Calculated properties

rutile SnO2 in P42/mnm, Y on Sn's site, charge +1, spin 1, about C2v symmetry, nucleus: Sn with 6 O at 2.04 to 2.08 Å, 4.76 Å from the atom with the most spin, mean of 4 alike by HSE06 (remark: the isotropic part lacks core polarization) => isotropic component of the tin-119 hyperfine tensor 9.47 MHz, A_dip(¹¹⁹Sn) (A∥ = A_iso + 2A_dip) -0.50 MHz